{"compound": "PuZrB₄", "space_group": "P6/mmm", "method": "DFT (r2SCAN)", "states at Fermi level with spin-orbit coupling [per eV per atom]": 0.32}
{"compound": "YScHg", "space_group": "P21/m", "method": "DFT (r2SCAN)", "states at Fermi level with spin-orbit coupling [per eV per atom]": 0.39}
{"compound": "RhAu₃Zn₇", "space_group": "Cmcm", "method": "DFT (r2SCAN)", "states at Fermi level with spin-orbit coupling [per eV per atom]": 0.28}
{"compound": "Sr₂Pt₄BiAs₃", "space_group": "P-4m2", "method": "DFT (r2SCAN)", "states at Fermi level with spin-orbit coupling [per eV per atom]": 0.46}